## Sn2Ge6TeSSe6 (space group Cm)
DFT-PBE results
remark: doubtful: it includes the strain energy of another functional's geometry
enthalpy of mixing ΔH_mix from the Pm end members SnGe3SSe3 and SnGe3TeSe3: 1.820 meV atom⁻¹